DFT results

According to LDA on r2SCAN+rVV10 geometries, a slab model of the monoclinic HfO2 (110) surface (P21/c, free-standing, 8 cation layers) (surface loading of 5 H2O for every 38 Å² of each face) (remark: not checked against measurements; some molecules are loosely bound and turn easily; sensitive to the arrangement of H) has a vacuum-level difference ΔE_vac between the two sides (absolute value) of 0.01 eV.

According to r2SCAN+rVV10, the reaction HfI4* → Hf vacancy + HfI4(g) at a top Hf atom (originally bonded to 6 F) on HfF4 surface with (100) orientation (1.52 nm² supercell) (remark: not checked against measurements) has an energy required for desorption of the etch product of 1.84 eV.

According to RPBE//rev-vdW-DF2, NHN* → NH* + N* on Mo(110) has an ETS − EIS, with the adsorbed reactant as initial state of 0.33 eV.

At the transition-state theory on rev-vdW-DF2//r2SCAN+rVV10 level, the reaction Ru(tmm)(CO)3 → Ru(tmm)(CO)2* + CO (Ru(tmm)(CO)3 = tricarbonyl(trimethylenemethane)ruthenium) at a full inhibitor layer of trimethoxy(propyl)silane (bound by Si(nPr)(OMe)3 + H* → SiC5H13O2* + CH4O; 2.0 per nm²) on native oxide of tungsten, modeled as amorphous WO3 with 4.1 OH per nm² (surface cell area 1.46 nm², p = 10 Pa) (remark: not checked against measurements; an unconfirmed saddle; one patch of a glass that a learned potential made; with estimated vibrations) shows a log10 of the first-order rate constant for reaction of the adsorbed species, in s⁻¹, at 250 °C of -8.5.

According to CCSD(T)//ωB97X-D3(BJ), the Sn(SH)⁻ + SH channel of dissociative attachment to Sn(SH)2 in the gas phase (remark: not checked against measurements) has a thermochemical reaction threshold ΔE(0 K) of 1.90 eV.

At the transition-state theory on RPBE with r2SCAN+rVV10's prefactor level, one Mo adatom on strained Cu(111) (εxx = εyy = +1.5%) (remark: not checked against measurements; only a scale, as the barrier is under 3 kT) shows a Γ_hop per path in the easiest direction at 25 °C of 5.7e+11 s⁻¹, a Γ_hop per path in the easiest direction at 100 °C of 6.6e+11 s⁻¹, a Γ_hop per path in the easiest direction at 250 °C of 7.9e+11 s⁻¹ and a Γ_hop per path in the easiest direction at 400 °C of 8.8e+11 s⁻¹.

At the HSE06 level, interstitial Ir in β-Si3N4 (P63/m) (net spin 0 μB at charge +3 and 1 μB at charge +2) (remark: such energies were too low in their lab check) shows a photon energy of vertical emission on electron capture at charge +3, if radiative of 4.06 eV and a vertical photoionization energy for hole emission from charge state +3 of 1.71 eV.

At the transition-state theory on rev-vdW-DF2//r2SCAN+rVV10 level, aniline adsorbed on clean TiN(100) (surface cell area 1.16 nm²) (remark: not checked against measurements) shows an Arrhenius activation energy for molecular desorption (250 °C) of 1.06 eV, a log10(k_des/s⁻¹) for molecular desorption at 150 °C of 5.0, a log10(k_des/s⁻¹) for molecular desorption at 250 °C of 7.5, a log10(k_des/s⁻¹) for molecular desorption at 350 °C of 9.1 and a log10(k_des/s⁻¹) for molecular desorption at 450 °C of 10.2.

At the r2SCAN+rVV10 level, a substrate-free ZrO2 film 6 cation layers thick, cut parallel to the (001) plane of the tetragonal P42/nmc crystal (orientation given for a 3.6 × 3.6 × 5.2 Å bulk cell, each surface with 1 NH in place of 1 O per 26 Å²) (remark: not checked against measurements) shows a cation interlayer relaxation Δd_1,2 vs. bulk (counted from the surface inward, top and bottom averaged) of 0.5 %, a cation interlayer relaxation Δd_2,3 vs. bulk (counted from the surface inward, top and bottom averaged) of 0.7 % and a cation interlayer relaxation Δd_3,4 vs. bulk (counted from the surface inward, top and bottom averaged) of 0.5 %.

At the r2SCAN+rVV10 level, wurtzite Al0.67Sc0.33N with B on 4.17% of the cation sites (stress-free, one quasi-random Al30Sc16B2N48 cell, single domain) (remark: not checked against measurements) shows a piezoelectric coefficient e33 of 2.83 C/m2, a piezoelectric coefficient e31 of -0.77 C/m2, a piezoelectric coefficient e15 of -0.23 C/m2 and an effective thin-film piezoelectric coefficient e31,f of -2.60 C/m2.

At the r2SCAN+rVV10 level, HfBr4 on α-cristobalite SiO2(101) with 2.4 trimethylsiloxy and 2.4 OH groups per nm² (molecular adsorption, coverage 0.61 nm⁻²) (remark: not checked against measurements; distant slab atoms move, so it may depend on the cell's size; one of several forms of this termination) shows an electronic adsorption energy ΔE_ads, exothermic negative of -0.86 eV.

According to PBEsol with a finer k-mesh on r2SCAN+rVV10 geometries, (001)-oriented polar orthorhombic Hf0.5Zr0.5O2 (space group Pca2_1) between short-circuited (110)-oriented molybdenum electrodes (t = 8 cation layers, ordered alloy, εxx = εyy = -2%, bcc Mo strained to film, monodomain, abrupt interfaces, P = 0 for cubic fluorite) (remark: the same calculation in HSE06 missed its lab check) has an n-type SBH (polarization away from the interface) of 1.62 eV, a conduction-band offset from the electrode Fermi level (P toward the interface) of 1.67 eV, a hole barrier height for polarization directed away from the interface of 2.42 eV and a hole Schottky barrier height with polarization pointing toward the interface of 2.37 eV.

At the PBEsol on HSE06 geometries level, a pair made of Zn on a lattice site and a lattice vacancy (ZnSi–VSi) in c-Si (charge -2, spin 1, about C3v symmetry, nucleus: Si with 3 Si at 2.33 to 2.36 Å and 1 Zn at 2.38 Å, 4.33 Å from the atom with the most spin, mean of 3 alike) (remark: the isotropic part lacks core polarization) shows an isotropic hyperfine constant a(²⁹Si) of -10.7 MHz and an axial spin-dipolar term b of the ²⁹Si A-tensor (A∥ = a_iso + 2b) of -2.50 MHz.

At the ωB97X-D3(BJ) level, gaseous HfH(CH3O)3 shows a permanent electric dipole moment (μ) of 2.86 D.

According to PBEsol on r2SCAN+rVV10 geometries, a slab model of the monoclinic Hf0.5Zr0.5O2 (110) surface (P21/c, free-standing, 5 cation layers) (Hf/Zr/Hf/Zr plane sequence, bare faces) (remark: not checked against measurements) has a specific surface energy (mean of both faces) of 1.67 J/m^2, an energy with respect to the bulk monoclinic (P21/c) phase of 794.1 meV per cation, a total energy of the corresponding bulk phase relative to the bulk m-phase (P21/c) of 0.1 meV per cation and a vacuum-level difference ΔE_vac between the two sides (absolute value) of 0.10 eV.

According to r2SCAN+rVV10//rev-vdW-DF2, adsorbed CCHCCHCO on Ni(111) (remark: the same calculation in rev-vdW-DF2 missed its lab check) has a reaction energy to form it from the gases CH4, H2O and H2 of 7.02 eV.

At the r2SCAN ΔSCF level, an In atom (with a share of the trapped electrons; neighbours O at 2.14, 2.18, 2.29 and 2.54 Å; nearest metal In at 2.86 Å; 1.94 Å from the defect) at an O vacancy (charge 0; the missing O was bonded to 3 In; nearest metals In at 1.9 Å, In at 2.1 Å, In at 2.4 Å, Ga at 3.3 Å and Ga at 3.6 Å) in low-density amorphous InGaZnO4 (4.75 g/cm³) (remark: not checked against measurements; a learned potential made the glass) shows an In 3d core-level binding energy shift relative to the In average in the defect-free film of 0.32 eV.

At the B2GP-PLYP-D3(BJ)//ωB97X-D3(BJ) level, the gas-phase dissociation Mo(NtBu)Me2 → Mo(NtBu)Me + CH3 (remark: not checked against measurements) shows a BDE(0 K) of 2.67 eV.

At the RPBE level, cubic Ta (Im-3m, #229) (isotropic in-plane tensile strain, (110) orientation, out-of-plane lattice spacing optimized) (remark: not checked against measurements; in r2SCAN an instability sets in before the peak) shows an ideal biaxial strength (first maximum of the true stress) of 14.9 GPa and a biaxial engineering strain ε_peak corresponding to the peak stress of 12 %.

According to r2SCAN + a Boltzmann size-effect model, phi-AgIn2 (I4/mcm) ((101) top surface, current along [11-1], single crystal with fully diffuse surfaces) (remark: not checked against measurements; its bulk resistivity comes from a calculation that missed its lab check) has a thin-film resistivity at 295 K and 5 nm thickness of 20.9 micro-ohm cm, a thin-film resistivity at 295 K and 10 nm thickness of 16.9 micro-ohm cm and a thin-film resistivity at 295 K and 20 nm thickness of 14.8 micro-ohm cm.

At the r2SCAN level, a vanadium-on-Ti substitution in anatase TiO2 (lowest-energy structure taken separately for each charge) (remark: the supercell may bias an open shell's anisotropy; not checked against measurements) shows a ∂E^f/∂ε_biax, (001) plane, tensile ε > 0, q = -1, EF = VBM of -89 meV/%, a rate of change of the formation energy with uniaxial-stress tensile strain along [100], q = -1, Fermi energy at the valence band edge, lowest value over orientations of -59 meV/% and an upper limit over orientations of the formation energy vs. tensile strain slope, uniaxial stress along [100], charge -1, Fermi energy at the valence band edge of -13 meV/%.

At the HSE06-D3(BJ)//r2SCAN+rVV10 with a ωB97M-V cluster correction level, the etch step (*Si)2SiF2 + HF(g) → (*Si)SiF3 + *SiH (HF breaking the Si-Si back bond; once the site has reacted with 1 HF) on Si0.5Ge0.5(100)-(2×1), with one H on each dimer atom (at the Si that starts bonded to F at 1.60, F at 1.61, Si at 2.34 and Si at 2.35 Å, whose 2.35 Å bond breaks, 1.22 nm² cell) (remark: r2SCAN+rVV10 missed its lab check on barriers; a lower path may exist; one random arrangement of the alloy) shows a reaction barrier measured from the adsorbed initial state of 1.80 eV, a TS energy relative to isolated reactants of 1.53 eV and an activation energy of the reverse reaction of 2.84 eV.

According to HSE06 + Boltzmann transport with a constant mean free path, hexagonal Zr5Sn3Se (P6_3/mcm, #193) (r2SCAN lattice parameters and atomic positions) (remark: the same calculation in r2SCAN missed its lab check; the mean Hall coefficient's sign depends on the scattering that is assumed; so anisotropic that a polycrystal's value can lie far from the mean) has an ordinary RH (B ∥ a, B → 0, 295 K) of 3.59 ×10⁻¹⁰ m³/C, a RH (ordinary, B → 0, B ∥ c, T = 295 K, negative if electron-like) of -11.0 ×10⁻¹⁰ m³/C and a directionally averaged low-field Hall coefficient R0 at T = 295 K of -1.28 ×10⁻¹⁰ m³/C.

At the r2SCAN on r2SCAN+rVV10 geometries level, one Ne atom in sp²-hybridized amorphous BN (at one supercell's bottleneck, ringed by 9 B and 9 N atoms and centred 2.17 Å from the nearest atom of the empty host, with a closest Ne–N contact of 2.36 Å) (remark: not checked against measurements; the glass is a bond-switching model; counted from a lower form of the glass) shows an ETS − E_min for diffusion (TS: highest point of the easiest path through the glass, min: lowest-energy site) of 0.65 eV.